| formula | system | theory | theoretical largest energy gap near the Fermi level [eV] | theoretical energy of the lowest unoccupied state relative to the highest occupied state [eV] |
|---|---|---|---|---|
| monoclinic indium tantalate | H_O (next to 1 In and 2 Ta), doped with 6.25% hydrogen | HSE06 | 4.554 | 0.000 |